Calculated properties

We ran DFT (PBE) on a (110)-oriented surface of chalcopyrite BeP2Sn (film 5.7 angstroms in thickness) and found that its calculated smallest direct gap is 0.579 eV.
When germanium incorporated on the gallium sublattice (Ge_{Ga}) in Al3GaP4 (P-43m) (substitution level 1/4) is calculated with MS2 (remark: doubtful: the moment doesn't fit the electron count, so bands are partly filled on this k-mesh), the net spin moment of the cell is 0.704 μB and the largest spin moment on one atom is 0.076 μB.
When a neutral silicon vacancy (V_{Si}) (site 12 of 13) in Si13Sn (Cm) (calculated in a cell of 42 atoms) is calculated with DFT-LDA, the calculated gap between filled and empty levels is 0.000 eV.
When a 2D slab of 4H-stannic sulfide (layer count 4) is calculated with SCAN, the ionization energy is 6.92 eV. When SnS2 (P-3m1) is measured, the ionisation energy is 6.44 eV (single crystal, 300 K, slight surface contamination, possible band bending, XPS).
We ran DFT (PBE) on a neutral boron vacancy (V_{B}) (site 1 of 4) in B8CrW (C2/m) (30-atom supercell, referenced to the pure elements) and found that its formation energy is 2.82 eV.
We ran DFT-LDA on tin incorporated on the germanium sublattice (Sn_{Ge}) (site 1 of 2) in Ge2Pd3PtSi2 (Pm) (doped with 25% tin) and found that its density of states within about 0.4 eV of the Fermi level is 0.282 states/eV per atom.
We ran DFT (r2SCAN) on a (0001)-oriented surface of AgGeLi2 (R-3m) (film 14.4 angstroms in thickness) and found that its work function is 2.69 eV.
We ran DFT (PBEsol) on a sheet of Sn2SeS3 and found that its electron affinity is 5.37 eV.
We ran DFT (r2SCAN) on a (10-10)-oriented surface of Be2GaTi3 (P-3m1) (film 3.7 angstroms in thickness) (remark: doubtful: it includes the strain energy of another functional's geometry) and found that its surface energy is 2.37 J/m2.
When a (100)-oriented surface of As3Ga2In (Imm2) (film 6.1 angstroms in thickness) is calculated with DFT (PBE), the electron affinity is 4.37 eV.
When the (110) surface of zinc-blende ZnS (F-43m) (7.6 Å film) is calculated with hybrid DFT (HSE06), the calculated smallest direct gap is 3.721 eV. Measurements on bulk ZnS (β, F-43m) find a band gap of 3.6 eV (0 K).
We ran MACE-MPA-0 (machine-learned potential) on MoN2Ti (P-3m1) (remark: without LO-TO splitting) and found that its highest zone-center phonon frequency is 547 cm-1.